Calculated properties

## NaLi₂AcP₂ (P3̄m1, #164), neutral lithium-site vacancy (V(Li)), 54-atom cell, from the pure elements
GGA-PBEsol results
ΔE_f: 1.7 eV

## Sc2Zr3C4 (C2/m), Hf substituting for Zr (6-fold site), 1 in 9
r2SCAN meta-GGA results
electronic DOS in a window of about ±0.4 eV centered on the Fermi energy: 0.354 states/eV per atom

## RuCo₂Cu (P4/mmm, #123), silver substitutional on copper (Ag(Cu)), 1 in 8
r2SCAN meta-GGA results
electronic DOS in a window of about ±0.4 eV centered on the Fermi energy: 0.571 states/eV per atom
spin polarization around the Fermi energy: -23.69 %
total spin magnetic moment of the cell: 45.11 μB
highest spin magnetic moment among all atomic sites: 2.051 μB

## Mg5Pt6Ni (Immm), neutral Ni-on-Mg antisite (site 1 of 3), 36-atom cell
r2SCAN meta-GGA results
remark: doubtful: the cells may be in different spin or electronic states, so their differences needn't come from the stated change
electronic DOS in a window of about ±0.4 eV centered on the Fermi energy: 0.440 states/eV per atom